Computed values

[MACE-MPA-0 (machine-learned potential)] Ni₂LuB₂Ge [I4/mmm] (remark: doubtful: it relaxed to a cell whose proportions differ from the given one's by over 8%): volume = 13.2 Å³/atom
[SevenNet-l3i5 (machine-learned potential)] Co2Ni3Si10 [R-3m]: volume = 13.1 Å³/atom
[DFT (PBE)] SnMg₂SiO₆ [R3], (0001)-plane biaxial strain: +3%: m_e* = 0.34 mₑ
[r2SCAN meta-GGA] Nb₂Sr₃S₇ [C2/m]: volume = 23.7 Å³/atom
[DFT (PBE)] MnVAs [P4/nmm]: net magnetic moment μ = 0.78 μB per atom
[DFT-LDA] Fe₄LuP₁₂ [Im3̄]: heat of formation = -0.77 eV per atom
[PBE+U] LiVP2O7 [P21]: highest spin moment of any atom = 1.900 μB
[DFT-LDA] GaBiO₃ [R3c]: volume = 11.7 Å³/atom
[r2SCAN meta-GGA] Be5Pd [F-43m]: near-Fermi-level density of states (DOS, window half-width ≈ 0.2 eV) = 0.142 states/eV per atom
[PET-OMat-S (machine-learned potential)] Ga₃PAs₂ [Cm], Cm configuration, 44% heteroatomic pairs: volume = 22.8 Å³/atom
[RPBE+D3] SICl [R-3]: m_e* = 2.08 mₑ
[DFT (PBEsol)] Cu₄Co₃ [R3̄m]: near-Fermi-level density of states (DOS, window half-width ≈ 0.2 eV) = 0.932 states/eV per atom, spin polarization P close to the Fermi level = -62.96 %, highest spin moment of any atom = 1.584 μB
[DFT (PBEsol)] ZrSi3O8 [Fmm2], +1.5% biaxial strain in the (100) plane: strain energy = 3.498 meV per atom, average in-plane stress (σ_xx + σ_yy)/2 (tensile > 0) = 1.965 GPa
[DFT (PBE)] Ni2In-type SnMn₂, under uniaxial strain of +1% in the [11̄00] direction, other dimensions fixed: mean distance to the closest neighbouring atom = 2.650 Å, shortest bond length from Mn to its first coordination sphere = 2.607 Å, longest center-to-vertex distance in the Mn coordination polyhedron = 2.967 Å
[DFT (PBE)] TlAlH4 [I4/mcm] (remark: doubtful: the gap is so narrow that the bands may be crossed or inverted): calculated minimum direct energy gap = 0.064 eV
[SevenNet-l3i5 (machine-learned potential)] Li4TaBiNb2O12 [R3], +1.5% uniaxial strain along [0001]: strain energy = 1.278 meV per atom, uniaxial normal stress (compression negative) = 2.439 GPa